Computed values

DFT (r2SCAN) gives Y3AlSe6 in Cmc21 an ion-clamped dielectric constant (r²SCAN) of 6.57.
DFT (r2SCAN) gives Sc$_{2}$OSe$_{2}$ in P2$_{1}$/c (temperature: 300) a lattice contribution to the thermal conductivity at 300 K, maximized over direction (Boltzmann equation, r2SCAN functional) of 3.67 W m⁻¹ K⁻¹, a κ$_{L}$ (avg., isotopically pure, 300 K, r2SCAN-BTE) of 3.39 W m⁻¹ K⁻¹, a 4-phonon to total scattering rate ratio for heat-carrying modes (phonon BTE, r2SCAN, 300 K) of 5.6 %, a phonon mean-free-path at a normalised accumulated thermal conductivity of 0.5 at 300 K (Peierls–Boltzmann equation, r²SCAN) of 35.7 nm, a r2SCAN-BTE κ$_{l}$ ∥ a at 300 K of 3.06 W m⁻¹ K⁻¹ and a phonon thermal conductivity along b at 300 K from r²SCAN Boltzmann transport calculations of 3.33 W m⁻¹ K⁻¹.